Formula & Symmetry & Functional & Intrinsic σ/τ at 300 K [×10¹⁸ per Ω m s] & Intrinsic σ/τ at 600 K [×10¹⁸ per Ω m s] & Intrinsic σ/τ at 900 K [×10¹⁸ per Ω m s] \\
\hline
CaPtP & Pmc2_1 & HSE06+SOC & 1.7 & 3.7 & 6.2 \\